Computed values

formula; system; method; ZPE [kJ mol⁻¹]; Ag coordination number
Ag(C2H2N3)2⁻ (aq); "linear, singlet, ligand bound by 2 ring N; ligand, in any protonation state: 1,2,4-triazole"; B3LYP-D4/C-PCM with no outer waters; 254.8; 2